Computed values

Q: What does optB88-vdW//rev-vdW-DF2 give for adsorbed IrF2 on Ir(100) (remark: the same calculation in rev-vdW-DF2 missed its lab check; some starts fell apart, so it may be short-lived)?
A: The formation energy referenced to solid Ir and gas-phase HF and H2 is 0.29 eV.

Task: estimate the PBEsol on rescaled r²SCAN geometries result for a free-standing 1.31 nm thick (110) film of Ru2Al3 (I4/mmm) (6 atomic layers, 300 K, current along [1-1-1]) (remark: not checked against measurements).
Answer: ballistic conductance per unit width at E − EF = -0.2 eV 5.92 G₀/nm, ballistic conductance per unit width at E − EF = -0.1 eV 5.94 G₀/nm, ballistic conductance per unit width at E − EF = +0.1 eV 6.47 G₀/nm and ballistic conductance per unit width at E − EF = +0.2 eV 5.56 G₀/nm

Task: estimate the DD-r²SCAN result for a defect pair of a S substitutional on N and a Zr substitutional on Al in wurtzite AlN (lowest formation energy configuration for each q) (remark: not checked against measurements).
Answer: V_rel (q = 0) 22.3 Å^3, formation energy sensitivity to equibiaxial tensile strain in the (001) plane for the defect with charge 0, ∂E_form/∂ε -499 meV/% and dE_f/dε (uniaxial stress ∥ [100], tensile ε > 0, q = 0) -178 meV/%

Task: estimate the r²SCAN-D4/SMD//B3LYP-D4 result for GeH3-H Ge-H oxidation by H2O2 with HCl, aqueous (concerted oxidation pathway, 3 extra explicit waters, 1 mol L⁻¹ pre-associated etchant) (remark: this method missed its lab check; B3LYP-D4 and ωB97M-V disagree, so the saddle may be misplaced; ωB97M-V's barriers for Ge and SiGe are far above those from measured etch rates).
Answer: Gibbs free energy barrier at 25 °C (largest rise from the reactants or any preceding minimum) 77.5 kJ/mol and base-10 logarithm of the per-bond Eyring rate in s⁻¹ at 25 °C and a pre-associated etchant concentration of 1 mol L⁻¹ -0.8

Q: What does r2SCAN give for Cr diffusion via vacancies in NbB2 (P6/mmm) (on the Nb sublattice, in a pair with one Nb vacancy)?
A: The Q_Bader(Cr), lowest-energy state is 1.10 e, the magnetic moment of Cr in the lowest-energy state is 2.73 Bohr magnetons, the ΔV_rel (ground state) is -6.9 Å^3, the minimum Cr-B distance in the ground state is 2.41 Å and the minimum Cr-Nb distance in the ground state is 3.10 Å.

Task: estimate the r²SCAN+rVV10//rev-vdW-DF2 result for the reaction Pt(CH3)3(Cp)* → Pt(CH3)3* + (Cp)* on Si-terminated PtSi(011) (axes b < a < c) precovered with 2.5 H per nm² (lateral cell area: 1.58 nm²) (remark: the same calculation in rev-vdW-DF2 missed its lab check on clean surfaces' barriers; the path may rise further; any barrier to entering the layer is left out; only an estimate, as no saddle converged).
Answer: energy of the activated complex relative to the reactant in the gas phase -0.67 eV

Q: What does BEEF-vdW on rev-vdW-DF2 geometries give for an ordered monolayer of the thiol C2H6S (R-SH → RS* + H*, R = ethyl, H* on a surface anion) on bare rutile TiO2(110) (remark: not checked against measurements; sensitive to the slab's thickness; a small difference, which magnifies errors; at one density or more, protons moved, so the layer isn't quite the equation's product)?
A: The ΔE_rxn per additional molecule for a coverage change from 2.61 to 3.49 nm⁻² (exothermic if negative) is -0.3 eV.

Q: What does PBEsol give for amorphous-phase Co35W65 (quenched melt, initial moments set parallel) (remark: not fully relaxed; a learned potential made the glass)?
A: The average absolute atomic magnetic moment is 0.01 Bohr magnetons and the maximum on-site moment magnitude is 0.33 Bohr magnetons.

Task: estimate the r²SCAN+rVV10 result for polar orthorhombic (Pca21) HfO2 with Al on 9.38% of the cation sites and V on 9.38% of the cation sites (zero external stress, random alloy modelled by one Hf26Al3V3O64 SQS) (remark: linear only in small fields).
Answer: tr(ε^S)/3 (static, relative) 35.9, clamped static relative permittivity along a (long axis) 38.3, ε22(0), electronic plus ionic, at fixed strain 29.3 and clamped static relative permittivity along the polar axis c 40.2

Task: estimate the ωB97M-V//r²SCAN+rVV10 result for the reaction Al* + 3 F* + NH3(g) → AlF2(NH2)(g) + HF(g) at the added Al atom (originally bonded to 5 F) on α-AlF3 (01-12) surface with one additional AlF3 unit on it (A = 1.92 nm² per surface cell) (remark: r2SCAN+rVV10 missed its lab check on which materials etch).
Answer: ΔE_rxn per atom removed (overall reaction) 4.14 eV

Q: What does CCSD(T)//ωB97X-D3(BJ) give for the gas-phase ion-pair formation e⁻ + TeH(NHtBu) → TeH⁻ + NHtBu⁺ (rearranged) + e⁻ (remark: not checked against measurements)?
A: The reaction threshold energy from thermochemistry at 0 K is 5.00 eV.

Q: What does optB86b-vdW on r²SCAN geometries give for interstitial Pt in RhSi (Pnma) (remark: not checked against measurements; it pushes an atom of Rh off its site)?
A: The dissolution energy of Pt, referenced to bulk Pt is 2.53 eV.

Task: estimate the BEEF-vdW on rev-vdW-DF2 geometries result for an ordered monolayer of the phosphonic acid C10H6F17O3P (R-PO(OH)2 → RPO3* + H2, R = 1H,1H,2H,2H-perfluorodecyl) on bare Au(111) (2.75 molecules per nm², 1 per cell) (remark: not checked against measurements; without the herringbone reconstruction).
Answer: SAM formation energy per molecule vs the unfunctionalized surface and gas-phase precursor (negative if exothermic) 0.77 eV and bare-surface work function Φ0 5.37 eV

Q: What does r2SCAN give for a single N atom inserted into amorphous Ru70Ta30 (in one cell, at the highest saddle of the easiest endless path, with nearby atoms Ru 1.97, Ru 2.00, Ru 2.01, Ru 2.09, Ta 2.13, Ta 2.59 Å away, without zero-point energy) (remark: not checked against measurements; the glass itself settled at a site, which makes this unsure; a most stable site has a host atom moved to another place, and a lower one may have been missed; for H in metallic glasses such barriers are mostly above the measured ones; a learned potential made the glass)?
A: The activation barrier for diffusion is 1.59 eV.

Q: What does rev-vdW-DF2 give for the band of the antisymmetric deformation of CH3 bonded to three Mo (mixed with the umbrella of CH3 bonded to three Mo; the lower in wavenumber of 2 such; one mode per cell) at the reacting site before the step Me* → CH2* + H* (earlier: Me is adsorbed alone) on Mo(110) with no preadsorbed species (A_cell = 1.1 nm²) (remark: such values missed their lab check in r2SCAN+rVV10)?
A: The harmonic vibrational frequency is 1256 cm⁻¹.

Q: What does ωB97M-V/C-PCM//B3LYP-D4 give for GeH(OH)2–SiH3 + H2O (aqueous Ge–Si cleavage assisted by NH3, SiGe cluster model) (with 3 extra explicit water molecules and 1 M etchant, via an associative route) (remark: this method missed its lab check; in ωB97M-V/SMD it lies below a neighboring minimum, so is no barrier from that side)?
A: The G(TS1) − G(separated reactants) for Ge–O bond formation with H transfer at 25 °C is 45.4 kJ/mol.